First-principles data

Compound, Symmetry, System, Functional, Remark, Result
"bare Si(111), with adatoms and rest atoms (2×2)", -, "one impact of a neutral 50 eV Ar atom, incident along the normal, on a line that passes 1.28 Å from Si 1.3 Å below the top and 1.35 Å from Si 1.8 Å below the top, slab at 0 K", r2SCAN molecular dynamics, "not checked against measurements; not converged with the k-mesh; one trajectory, not a mean", "relaxed depth of the Ar that stays (below the host's highest atom, negative above it) 3.8 Å; distance from the Ar that stays to the nearest Si atom (after relaxing) 2.86 Å; number of the slab's bonds left broken (between the atoms that remain, after relaxing) 8; number of new bonds in the slab (between the atoms that remain, after relaxing) 9"
"hydroxylated monoclinic HfO2(-111), with 2.3 terminal OH and 2.3 bridging OH per nm²", -, "N atom (in C9H16HfN2; bonded to 2 C and Hf, and to Hf of the surface; N-C 1.48 Å, N-Hf 2.23 Å, N-surface Hf 2.44 Å) of the adsorbed product of the step O-Hf(C5H5)(NMe2)2* + O → O-Hf(C5H5)(NMe2)(NMeCH2)* + OH (earlier: HfCp(NMe2)3 binds at O-H and loses NMe2 as HNMe2), coverage 0.76 per nm²", r2SCAN ΔSCF on r2SCAN+rVV10 geometries, not checked against measurements; the product may have lower forms, "core-level N 1s binding-energy shift (relative to N bonded to 2 C and Hf in gaseous HfCp(NMe2)3, a mean over 3 such atoms) 0.25 eV; initial-state part of the N 1s shift (relative to N bonded to 2 C and Hf in gaseous HfCp(NMe2)3, a mean over 3 such atoms) 1.33 eV; final-state (screening) part of the N 1s shift (relative to N bonded to 2 C and Hf in gaseous HfCp(NMe2)3, a mean over 3 such atoms) -1.08 eV"
N2(ads) on Mo(110) with an initial EtCp coverage of 2.3 per nm², -, 1.75 nm² cell, rev-vdW-DF2, -, net Bader charge on the adsorbate -1.50 e; work function change on adsorption 0.08 eV; highest harmonic wavenumber of the adsorbate 1050 cm-1
an In dangling bond (backed by two P and one O) with added H near the interface of Al2O3 on In-terminated InP(001), -, "0.3 Å into the InP from interface 2, the lower cation-terminated (001) face of InP against Al2O3", HISS, one site in one model; the defect moves or rebonds away from this site; a lower structure may be missing; a form with H as a separate proton is probably lower; not checked against measurements, binding energy (positive if bound) relative to a free H atom (Fermi level at the VBM of InP) 0.87 eV
zircon-type hafnium orthosilicate, -, "tin replacing hafnium, net spin 0 μB at charge 0 and 1 μB at charge -1", DFT (r2SCAN), one charge is never the lowest (negative U); such values missed their lab check, "relaxation energy (charge 0, from the geometry of charge -1) 1.32 eV; Huang Rhys factor (charge 0, from the geometry of charge -1) 24; effective phonon energy (charge 0, along the 0/-1 configuration coordinate) 49 meV; relaxation energy (charge -1, from the geometry of charge 0) 1.32 eV; Huang Rhys factor (charge -1, from the geometry of charge 0) 25; effective phonon energy (charge -1, along the 0/-1 configuration coordinate) 46 meV"
H interstitial in amorphous In-Ga-Zn-O (In:Ga:Zn = 1:2:1), -, mean over sites, r2SCAN + transition-state theory, "a learned potential made the glass; not checked against measurements; leaves out hops that are too fast for the theory, which lowers the mean", "log10 of the lowest-barrier hop's rate per second (charge +1, the proton moves to another O, at 400 °C) 7.7"
gaseous BH(OH2), -, name: aquahydridoboron, binary-encounter-Bethe (BEB) theory on G0W0 levels//ωB97X-D3(BJ), not checked against measurements; a structure keeps a stray imaginary mode, total electron-impact ionization cross section at 8 eV 0.315 Å²; total electron-impact ionization cross section at 10 eV 1.03 Å²; total electron-impact ionization cross section at 12 eV 1.64 Å²; total electron-impact ionization cross section at 15 eV 2.38 Å²; total electron-impact ionization cross section at 20 eV 3.50 Å²; total electron-impact ionization cross section at 30 eV 4.98 Å²
wurtzite GaN, P63mc, "W on Ga's site, charge +2, spin 1/2, about Cs symmetry, nucleus: N with 1 W at 1.94 Å and 3 Ga at 2.03 Å, 1.94 Å from the atom with the most spin", hybrid DFT (HSE06), -, net p spin on the atom (in its PAW sphere) 0.012 electrons
rutile germanium oxide, -, "hafnium replacing germanium neighboring a germanium vacancy defect, in the lowest form on its migration path", DFT (PBEsol), a rival form or path lies close; not checked against measurements, "lowest principal value of the elastic dipole (positive if it expands the crystal) (charge -4, Fermi level at the valence band top) 18.7 eV; middle principal value of the elastic dipole (positive if it expands the crystal) (charge -4, Fermi level at the valence band top) 28.4 eV; highest principal value of the elastic dipole (positive if it expands the crystal) (charge -4, Fermi level at the valence band top) 32.2 eV"
amorphous In-Ga-Zn oxide (In:Ga:Zn = 4:1:1), -, "O atom (bonded to 2 In, 1 Ga and 1 Zn; 3.40 Å from the defect) at an O vacancy holding one H (charge +1; as H on metal; the missing O was bonded to 2 In, 1 Ga and 1 Zn; nearest metals Ga at 1.6 Å, Zn at 2.1 Å, In at 2.4 Å, In at 2.5 Å and Ga at 3.2 Å)", DFT (r2SCAN), such values missed their lab check; a learned potential made the glass, quadrupole coupling C_Q of ¹⁷O 1.54 MHz; field-gradient asymmetry η 0.28
aluminum nitride (AlN), "P63mc, hexagonal", "substitutional Be on the Al site at a mixed-type threading dislocation with b = a + c, Burgers vector 1/3⟨11-23⟩, line along [0001], glide plane (1-100), lowest core structure found, one defect per 10.0 Å of line", DFT (r2SCAN), this method missed its lab check in Si; may not be converged with the cell's size, "binding energy to the dislocation (positive if they attract, Fermi level 0.9 eV above the valence band) 2.36 eV; binding energy to the dislocation (positive if they attract, Fermi level 3.58 eV above the valence band) 2.09 eV"
gas-phase ligand-exchange reaction IrCl(CO)3 + SiH(CH3)3 → IrH(CO)3 + SiCl(CH3)3, -, -, ωB97M-V//ωB97X-D3(BJ), not checked against measurements, reaction enthalpy at 298 K -47.4 kJ/mol; Gibbs energy of reaction at 100 °C and 1 bar -49.8 kJ/mol; Gibbs energy of reaction at 200 °C and 1 bar -50.8 kJ/mol; Gibbs energy of reaction at 300 °C and 1 bar -51.9 kJ/mol; Gibbs energy of reaction at 400 °C and 1 bar -53.1 kJ/mol